DFT results

Formula & Space group & Theory & States at the Fermi level [per eV per atom] \\
\hline
GaSiTe4 & I-4 & r²SCAN+rVV10 & 0.96 \\